crystal; symmetry; case; theory; remark; substitution energy [eV]
MgCu₂SiS₄; Pmn2₁; Hf atom occupying a Cu lattice site, 1 in 8; DFT (LDA); doubtful: it includes the strain energy of another functional's geometry; 1.26
AlB2-type MgB2; P6/mmm; S substituting for B, 1 in 48; DFT-r2SCAN; -; -0.19
HfSnS₄; P3m1; Nb atom occupying a Hf lattice site (site 1 of 2), 1 in 6; MACE-MPA-0+D3(BJ) (machine-learned potential); -; 2.28
Zr₆CN; P3̄1c; P atom occupying a N lattice site, 1 in 4; DFT-PBEsol; -; 1.73
Sr2CoZnO2Se2; Cm; S substituting for O (next to 1 Zn), 1 in 8; DFT-PBEsol; -; 2.42
CoPt₆In; Pmmm; Pd atom occupying a Co lattice site, 1 in 4; DFT-r2SCAN; -; 0.54
YNi3Cu2; P6/mmm; Mn substituting for Ni, 1 in 18; PET-OMat-S (machine-learned potential); -; 0.40
gamma-indium monoselenide; R3m; Ir atom occupying an In lattice site (site 2 of 2), 1 in 14; DFT (LDA); doubtful: it includes the strain energy of another functional's geometry; 3.13
CuInSTe; Cc; Br atom occupying a Te lattice site, 1 in 8; PBEsol+D3; doubtful: it includes the strain energy of another functional's geometry; 0.12
RbNbCl₆; R3̄m; Se atom occupying a Cl lattice site, 1 in 24; DFT-PBEsol; -; 2.48
alpha′-Ag₃In; Pm3̄m; Lu atom occupying an Ag lattice site, 1 in 24; PET-OMat-S (machine-learned potential); -; -0.68
kesterite CZTSe; -; S atom occupying a Se lattice site, 1 in 20; DFT-PBEsol; -; -0.23